Crystal & Symmetry & Theory & Volume-normalised absorption cross-section of a small spherical particle in water over 400–700 nm [μm²/μm³] & Volume-normalised absorption cross-section of a small spherical particle in water over 700–1350 nm [μm²/μm³] \\
\hline
Sr4BiAs2 & I-42d, tetragonal & r2SCAN+rVV10 & 5.7 & 11 \\